r²SCAN gives monoclinic La3N6TaY2 [C2/m, No. 12] an E_f of -1.62 eV atom⁻¹.
r²SCAN gives monoclinic Ba2H8O8Sn [P2_1/c, No. 14] an E_f of -1.69 eV atom⁻¹.
r2SCAN+rVV10 gives monoclinic AsCd3ClI2 [Pm, No. 6] an E_f of -0.63 eV atom⁻¹.
r²SCAN predicts that SrCoGa4 [Pmma] has an E_f of -0.35 eV atom⁻¹.